First-principles data

Compound	Space group	System	Functional	Remark	Mean magnitude of the group velocity on the Fermi surface [10⁵ m/s]
AgCu2Al	P-6m2, #187	lattice fixed to that of AgCu2Sn	DFT-r2SCAN	doubtful	9.686
LaIn3	Pm-3m, #221	+3% strain applied along the [110] axis	PBE+D3(BJ)	doubtful	5.738
L12 Ni3Si	-	pressure: 1.5 GPa	DFT-PBE	-	1.667
MoAl2	P6/mmm, #191	-	DFT-PBEsol	doubtful	4.009